Compound & Space group & System & Method & Remark & Result \\
\hline
trigonal Ga₄Te₃Se & P3m1, trigonal & - & PBE+D3(BJ) & doubtful: the gap is so narrow that the bands may be inverted & mean electron mass 0.26 electron masses \\
tetragonal perovskite lead titanium oxide & - & +0.8% biaxial strain in the (001) plane & HSE06 & - & calculated smallest direct gap 3.345 eV \\